Simulation summary

## InSb4Te7 (P-3m1), +1.6% biaxial strain in the (0001) plane, other dimensions held
OFR2 results
density of states within about 0.4 eV of the Fermi energy: 0.259 states/eV per atom

## Mn6CO2 (P-31m), at 10 GPa
DFT (r2SCAN) results
remark: doubtful
volume per atom: 10.7 Å^3/atom

## AlIn3Ge4O14 (R-3m)
DFT-PBEsol results
ΔEf: -1.84 eV atom⁻¹

## C14H12N2O4 (P-1), at 6 GPa
DFT (LDA) results
calculated Eg: 2.15 eV